Simulation summary

formula, system, theory, largest moment of an atom by PBEsol+U+V [μB]
γ-Fe2WO6, element: Fe, PBEsol+U+V (U and V by linear response), 3.90